Crystal & System & Theory & Remark & Ground-state q_Bader(Cl) [e] & q_Bader(Cl) with the core hole (hole charge included) [e] & Gain in QTAIM electron population of the adsorbate due to the core hole (exaggerates the charge transfer) & Difference between the highest and lowest initial-state Cl 2p3/2 shifts of like atoms [eV] \\
\hline
TMS-functionalized α-cristobalite SiO2(101) with 2.4 O-TMS and 2.4 OH per nm² & Cl atom (in BCl2; bonded to B; one of 2 alike) of reacted BCl3 (split into CH3BCl2 (with CH3 from the slab, with no bond to the surface) and Cl (on Si)), surface coverage 0.61 nm⁻² & r2SCAN on r2SCAN+rVV10 geometries & one of several forms of this termination; other products may be lower & -0.71 & 0.05 & 0.20 & 0.07 \\